Simulation summary

V12Sn2SiGe (Fm-3)
functional: PET-OMat-S (machine-learned potential)
lowest optical phonon at the zone centre (negative if imaginary): 112.3 cm⁻¹

C10H10AuN2S8 (P-1)
functional: r2SCAN+D3(BJ)
calculated smallest direct gap: 0.317 eV

GaSeBr7 (Pc), uniaxial [100] strain of +1%
functional: rev-vdW-DF2
mean electron effective mass: 1.71 m_e

TaNiB (Cmcm), P = 2 GPa
functional: r2SCAN+rVV10
density of states within about 0.2 eV of the Fermi level: 0.319 states/eV per atom